Computed values

With HSE06 hybrid DFT, we obtain for a Be-on-Al substitution in zinc-blende aluminum arsenide (each chemical potential set to the energy per atom of the pure element) (remark: not checked against measurements) a ΔHf (EF = E_VBM + Eg/2) of 0.94 eV, a most stable charge state with the Fermi level at midgap of -1 e and a defect formation energy of the -1 charge state for EF at the valence band edge of 1.98 eV. Calculations on a free-standing 3.07 nm thick (111) film of CoSi2 (space group Fm-3m) (30 atomic layers, both faces Si-terminated and cut 0.77 Å above the next Co layer, with 8.2 F atoms/nm² adsorbed in an ordered layer on the top face, 300 K, current along [10-1], by projection on atomic spheres) with r2SCAN meta-GGA yield a relative contribution of atomic layer 30 from the top (silicon) to the ballistic conductance of 2.0 %.